DFT results

At the PBEsol ΔSCF on r²SCAN+rVV10 geometries level, an O atom (in a molecule with no bond to the surface; bonded to C and Pd; one of 4 alike) of intact adsorbed Pd(acac)2 on α-cristobalite SiO2(101) with 4.9 single silanols per nm² (coverage 0.61 per nm²) (remark: not checked against measurements) shows a core-level O 1s binding-energy shift (relative to O bonded to C and Pd in gaseous Pd(acac)2) of 0.72 eV.
At the DD-PBE0 on HSE06 geometries level, Ni on Sn's site in rutile SnO2 in P42/mnm (charge +1, spin 1/2, about C2v symmetry, nucleus: Sn with 6 O at 2.06 to 2.09 Å, 4.89 Å from the atom with the most spin, mean of 4 alike) shows a local spin population from Voronoi analysis of 0.000 electrons.
At the hybrid DFT (HSE06) level, Zn_Si in Si2CN4 in Aea2 (Δμi = 0 for all elements, relative to the elemental phases) (remark: not checked against measurements) shows a defect formation enthalpy with the Fermi energy at midgap of 3.80 eV, a favoured charge state with the Fermi energy at the middle of the band gap of -2 e and an E_form at the VBM (q = -2) of 9.59 eV.
At the harmonic transition-state theory on optB88-vdW//rev-vdW-DF2 level, the reaction Ir(C2H4)2(Cp)* → Ir(cyclo[CCHCHCHCH])(C2H4)2* + H* on Ir(211) precovered with 7.7 CO per nm² (surface cell area 1.82 nm²) (remark: the same calculation in rev-vdW-DF2 missed its lab check on clean surfaces' barriers; the barrier may be far too high, as the top wasn't joined to the reactant; any barrier to entering the layer is left out; no saddle, as the path falls straight to the products; may be too fast, as any rise to the separated fragments isn't counted) shows a log10 of the reactive sticking coefficient at 300 °C, neglecting site blocking by the layer of -2.5.
According to RPBE//rev-vdW-DF2, the bond-breaking step Al(C2H5)2Cl* → Al(C2H5)Cl* + C2H5* on η2-CuAl(001) (b < c < a) terminated in Al/Cu (remark: no saddle was found on the path) has a peak energy of the proposed reaction pathway with respect to the adsorbed reactant of 0.09 eV and an apparent barrier along the proposed path, referenced to the gas-phase reactant of -0.62 eV.
According to r²SCAN+rVV10 on rev-vdW-DF2 geometries, an ordered monolayer of the carboxylic acid C8H8O2 (R-COOH → RCOO* + H*, R = benzyl, H* on a surface anion) on adsorbate-free α-Al2O3(0001) (5.11 molecules/nm², 2 per cell) (remark: not checked against measurements; includes a rearrangement of the surface) has an energy of reaction per attached molecule starting from the unfunctionalised substrate and the gas (negative if downhill) of -2.79 eV.
At the RPBE on r²SCAN geometries level, the recoil ejection of AlCl from the surface of Cl-modified Al(111) (14.5 Cl nm⁻² added to the bare surface) (kick along the outward normal to the group fragment of 1 Al and 1 Cl as a whole with ligands that it shared with its neighbours, which has 8 Al-Al and 1 Cl-Al bonds to the surface and whose Al lies 5.68 Å below the highest atom, 0.83 nm² cell at 0 K) (remark: the same calculation in r2SCAN missed its lab check on differences between elements' cohesive energies) shows a frozen-atom removal energy (to take neutral fragment of 1 Al and 1 Cl far away with every atom frozen) of 3.76 eV.
At the DFT (r2SCAN) level, interstitial H in non-crystalline In-Y oxide of metal ratio In:Y = 5:1 (avg. over sites) (remark: a learned potential made the glass; not checked against measurements; in r2SCAN it would probably ionise first at some sites) shows an Ea,min of a single metal-to-metal H hop, q = -1 of 0.81 eV.